Simulation summary

We ran HISS on HfIn3Sc2 in P4/mmm and found that its calculated band gap is 0.00 eV.
When AgCdY2 in P4/mmm (+2.4% biaxial strain in the (001) plane, other dimensions held) is calculated with PBEsol, the density of states within about 0.2 eV of the Fermi level is 0.974 states/eV per atom, the mean Fermi velocity is 2.915 10⁵ m/s, the energy relative to the unstrained cell is 12.47 meV/atom and the mean in-plane stress, positive in tension is 3.329 GPa.
We ran WC on MgRh2 in Fd-3m and found that its density of states within about 0.2 eV of the Fermi level is 1.070 states/eV per atom.
When K2SnCl2I4 in C2/m is calculated with rev-vdW-DF2 (remark: without LO-TO splitting), the top optical phonon is 238 cm-1.
We ran HSE06 on TiZr4 in I4/m and found that its density of states within about 0.2 eV of the Fermi level is 0.998 states/eV per atom, its shear modulus (Hill average) is 40.90 GPa, its Young's modulus (Hill average) is 107.2 GPa, its elastic constant C11 is 139.2 GPa, its elastic constant C12 is 60.84 GPa and its elastic constant C13 is 82.02 GPa.
We ran PET-MAD-S 1.6 (machine-learned potential) on Ga4N3P in P3m1 and found that its volume is 13.3 Å³/atom.
We ran LDA on MgBeSn2P4 in I-4 and found that its hole mass (harmonic mean over directions) is 0.226 m_e.
When HNaSe in C2 is calculated with WC (remark: doubtful), the hole mass (harmonic mean over directions) is 1.272 m_e.
We ran PBEsol on Mg2In2Br5Cl in I4/mmm and found that its volume is 27.7 Å³/atom.
We ran LAK on MgMn3STe3 in Amm2 (remark: not the ground state) and found that its largest spin moment on one atom is 4.499 μB.
We ran r²SCAN on Al3CoLa3Si2 in P-62m and found that its phonon-limited resistivity at 300 K is 66.0 μΩ cm.
We ran PET-MAD-S 1.6 (machine-learned potential) on As4Ga2Sr3 in C2/c and found that its volume is 27.0 Å³/atom.
When CdHg4Te8Zn3 in R3m is calculated with TASK, the calculated smallest direct gap is 0.587 eV.
We ran HSE03 on CuPd2Zn in Fm-3m (-1.6% biaxial strain in the (110) plane) and found that its lowest optical phonon at the zone centre (negative if imaginary) is 151.7 cm⁻¹.
When BeMg2Te5Zn2 in R3m is calculated with r²SCAN (remark: doubtful: two programs disagree under PBEsol), the lattice constant c is 53.91 Å.
When Cu4Ti3Zr in P4mm (on the lattice of ZrTi3Au4) is calculated with HISS, the density of states within about 0.2 eV of the Fermi level is 0.524 states/eV per atom.
When GeHfPd in P63mc is calculated with MVS, the density of states within about 0.2 eV of the Fermi level is 0.244 states/eV per atom.
We ran HSE06 on BaHfP2 in R-3m and found that its lowest optical phonon at the zone centre (negative if imaginary) is 83.09 cm⁻¹.
We ran r²SCAN on C3VZr2 in P4/mmm and found that its energy of formation is -0.73 eV/atom.
When Ti2CGe MAX phase in P63/mmc (+1% biaxial strain in the (10-10) plane) is calculated with r²SCAN, the lattice constant c is 13.02 Å, the density is 5.555 g/cm³, the mean distance to the nearest neighbour is 2.276 Å, the shortest distance from C to its first shell of neighbours is 2.118 Å, the longest distance from C to its first shell of neighbours is 2.133 Å and the strain normal to the (10-10) plane is -0.589 %. As measured, unstrained Ti2CGe (P63/mmc) has a = 3.078, c = 12.934 Å (298 K) and a density of 5.68 g/cm³ (theoretical density from lattice parameters).
We ran PBEsol on Be3Cd2S7Zn2 in R3m (remark: without LO-TO splitting) and found that its top optical phonon is 631 cm-1.
When InS2Se in P1 is calculated with LDA, the energy of mixing from InSe3 and InS3 in the P1 structure is 4.156 meV/atom.
When In2O6Sc3Y in C2/m is calculated with PBEsol, the longitudinal speed of sound in a polycrystal is 6.067 km/s, the transverse speed of sound in a polycrystal is 3.047 km/s and the elastic Debye temperature is 407.2 K.
When In4AlSb5 in I-4m2 is calculated with PBEsol+SOC (remark: doubtful: it includes the strain energy of another functional's geometry), the energy of formation is -0.07 eV/atom.
We ran rVV10 on Al2Ge in P-3m1 and found that its density of states within about 0.2 eV of the Fermi level is 0.385 states/eV per atom and its mean Fermi velocity is 10.50 10⁵ m/s.
When S3SnSr in C2/m is calculated with AM05, the mean electron mass is 0.75 m_e.
When PtRu in P4/mmm (+3.6% shear strain between [100] and [001]) is calculated with vdW-DF3-opt2, the lowest optical phonon at the zone centre (negative if imaginary) is 149.7 cm⁻¹.
We ran PBEsol on BaSrCa2O2S2 in P3m1 and found that its static permittivity is 9.7.
When B2 AlRu in Pm-3m (-1.5% uniaxial strain along [111]) is calculated with HSE06, the density of states within about 0.2 eV of the Fermi level is 0.621 states/eV per atom, the mean Fermi velocity is 6.785 10⁵ m/s, the energy relative to the unstrained cell is 3.523 meV/atom and the uniaxial stress, positive in tension is -5.776 GPa.
We ran SevenNet-l3i5 (machine-learned potential) on Al4GeO8 in C2/m and found that its energy of formation is -2.70 eV/atom.
When BaSSe3Sr5Te2 in Cm is calculated with vdW-DF-cx, the calculated smallest direct gap is 1.921 eV.
When AgCu2Sn in Amm2 is calculated with r²SCAN, the density of states within about 0.2 eV of the Fermi level is 0.252 states/eV per atom.